one-shot HSE06 on r²SCAN+rVV10 orbitals and geometries gives a freestanding (100)-oriented brookite (Pbca) TiO2 film 6 cation layers thick (indexed on a 9.2 × 5.4 × 5.1 Å cell, with 3 HF taken up on each face per 28 Å² cell) (remark: not checked against measurements; these methods wrongly put other TiO2 phases below rutile) an energy relative to the bulk rutile (P42/mnm) phase and free HF at 0 K of -339.1 meV per cation and an energy of the crystal that it was cut from relative to the bulk rutile (P42/mnm) phase of -42.7 meV per cation.